{"formula": "Sc2SiS(11-20)", "sg": "R-3m, No. 166", "case": "film 5.5 angstroms in thickness", "xc": "DFT (r2SCAN)", "surface energy [J/m^2]": 1.5}
{"formula": "Ag3Co5", "sg": "P3m1, No. 156", "case": "zinc on the cobalt site (Zn_Co) (site 5 of 5), Zn doping level: 5%", "xc": "rMS-RPBEl", "remark": "doubtful: the cells may differ in a second way, such as a distortion that only some of them made, so their differences needn't come from the stated change", "electronic DOS in a window of about ±0.4 eV centered on the Fermi energy [states/eV per atom]": 0.762, "spin polarization near E_F [%]": -60.40, "net spin magnetic moment per cell [Bohr magnetons]": 35.1, "largest atomic spin magnetic moment [Bohr magnetons]": 1.954}